DFT results

BaAlSn in P63/mmc was studied in r2SCAN, where its K_0 equals 40 GPa. HfReSi in P-62m, no. 189 was studied in PBE, where its K_0 equals 218 GPa. SrCu2O2 in I4_1/amd, no. 141 was studied in r2SCAN, where its K_0 equals 83 GPa. Within r2SCAN, LaGe in Cmcm is found to have a K_0 of 65 GPa. Ru2VSi in Fm-3m was studied in r2SCAN, where its K_0 equals 272 GPa. Lu2Cd3S6 in C2/m, no. 12 was studied in r2SCAN+rVV10, where its K_0 equals 62 GPa. NaCuO2 in Cmcm was studied in r2SCAN+rVV10, where its K_0 equals 60 GPa. V3Fe in Pm-3n, no. 223 (non-spin-polarized) was studied in r2SCAN, where its K_0 equals 232 GPa. SrB4O7 in Fmm2, no. 42 was studied in r2SCAN, where its K_0 equals 164 GPa. Within r2SCAN, BaAl2Si2 in I4/mmm, no. 139 is found to have a K_0 of 49 GPa. PtBe in P213 was studied in PBE, where its K_0 equals 195 GPa. Within r2SCAN, LaAgSn in P63mc is found to have a K_0 of 66 GPa. ThTcB4 in Cmmm, no. 65 was studied in r2SCAN, where its K_0 equals 235 GPa. Within PBE, Ti4Mo2Al3 in P-31m, no. 162 is found to have a K_0 of 144 GPa. Within r2SCAN, FeWN2 in P6_3/mmc, no. 194 is found to have a K_0 of 296 GPa. Within r2SCAN, Th2IrSi3 in P6/mmm, no. 191 is found to have a K_0 of 138 GPa.